{"compound": "AlInCu₂Se₄", "space_group": "P3̄m1", "method": "PBE", "volume [Å³/atom]": 25}
{"compound": "PtSnS₄", "space_group": "P2/m", "method": "PET-OMAD-S+D3(BJ) (machine-learned potential)", "volume [Å³/atom]": 19}